Simulation summary

We ran r²SCAN on Cs2NaCoPd3Te6 (R-3m, No. 166) and found that its density is 6.03 g/cc, its E_compound − E_competing phases is 23 meV atom⁻¹ and its cohesive energy per atom is 3.22 eV atom⁻¹.
When CrWO4 (Cmmm, No. 65) (temperature: 300, mass of: Cr, mass: 184.0) is calculated with Boltzmann equation in r2SCAN+U, with Cr's mass set to 184 (remark: without scattering by spins), the b-axis κ_L at 300 K (r2SCAN+U, phonon BTE, one element's mass altered) is 32.42 W/(m·K) and the κ_ph ∥ c (300 K, phonon BTE, r2SCAN+U, mass of one atomic species changed) is 60.88 W/(m·K).
We ran r2SCAN+U on Cu2Pd3O8 (C2/m, No. 12) and found that its largest local moment is 0.69 μ_B, its saturation magnetisation μ_0M_s is 0.00 T and its energy advantage of parallel spin alignment over the best alternative arrangement is -37 meV per magnetic atom.
We ran r²SCAN on Be2PCl (Cc, No. 9) and found that its net spin moment is 0.00 Bohr magnetons per atom.
We ran r2SCAN+rVV10 on CdGa2SiAs4 (I-42m, No. 121) and found that its volume per atom is 23.1 Å^3/atom.
Experimentally, AlPO4 (phase not stated) has an optical gap of 8.1 eV. When aluminium orthophosphate (P21, No. 4) is calculated with HSE06, the theoretical VBM–CBM gap is 7.53 eV.
When Li5AgIn4Al2Te12 (C2, No. 5) is calculated with r²SCAN, the bulk elastic modulus is 30 GPa.
When Hf2TiGeO8 (I-4, No. 82) is calculated with r²SCAN, the highest piezoelectric coupling k² for thickness-longitudinal vibration is 3.1 %, the highest longitudinal piezoelectric charge constant is 18.1 pC/N, the highest longitudinal piezoelectric stress constant is 1.30 C/m2, the largest thin-film transverse piezoelectric coefficient e31,f is 2.19 C/m2, the g_33,max is 82.5 mV m/N and the max. harvester FoM e31,f²/ε is 23.2 GPa.